Computed values

- Ga$_6$N$_3$P$_2$As in Pm, #6, substitutional cadmium impurity at the gallium site (CdGa) (site 4 of 6), 1 in 12: DFT (LDA) density of states N(E) averaged over approximately E$_F$ ± 0.4 eV 0.084 states/eV per atom
- V$_3$B$_2$ in P4/mbm, #127, substitutional zinc impurity at the vanadium site (Zn$_\text{V}$) (12-fold site), 1 in 18: HSE03 density of states N(E) averaged over approximately E$_F$ ± 0.4 eV 0.302 states/eV per atom
- CaLaPd$_5$As$_2$ in P4/mmm, #123, neutral arsenic self-interstitial (As$_\text{i}$), 36-atom cell: DFT (PBEsol) density of states N(E) averaged over approximately E$_F$ ± 0.4 eV 0.389 states/eV per atom
- RuCu$_3$Al$_8$ in Pm$\bar{3}$m, #221, neutral ruthenium antisite on the aluminum site (RuAl), 24-atom cell: BEEF-vdW density of states N(E) averaged over approximately E$_F$ ± 0.4 eV 0.422 states/eV per atom
- Sc$_3$IrGa$_3$ in C2/m, #12, neutral gallium vacancy (VGa) (next to 1 Ga, 1 Ir and 7 Sc), 42-atom cell: r²SCAN+D3(BJ)-ATM+SOC density of states N(E) averaged over approximately E$_F$ ± 0.4 eV 0.625 states/eV per atom
- Hf5Ti2C7 in P-1, Ta substituting for Hf (site 3 of 3), 1 in 10: HISS density of states N(E) averaged over approximately E$_F$ ± 0.4 eV 0.097 states/eV per atom
- Zr$_6$C$_5$ in C2/m, #12: optB88-vdW density of states N(E) averaged over approximately E$_F$ ± 0.4 eV 0.293 states/eV per atom
- LaAg$_6$Al$_6$ in C2/m, #12, neutral interstitial boron (B$_\text{i}$), 26-atom cell: hybrid DFT (HSE06) density of states N(E) averaged over approximately E$_F$ ± 0.4 eV 0.238 states/eV per atom